{"compound": "clean W(110)", "system": "surface W atom (bonded to 10 W, and to Si and Cl of the adsorbate; 0.1 Å above the adsorbate-free surface's top heavy atom; one of 2 alike) beside reacted SiCl4 (split into ClSi (on W) and 3 × Cl (on W)), coverage 0.88 per nm²", "method": "RPBE ΔSCF on r²SCAN+rVV10 geometries", "remark": "its lab check passed, but had no case like this; other products may be lower", "tungsten 4f7/2 electron binding energy below the Fermi level after calibration against a single experimental peak [eV]": 31.23, "XPS chemical shift of W 4f7/2 from the substrate component [eV]": -0.16}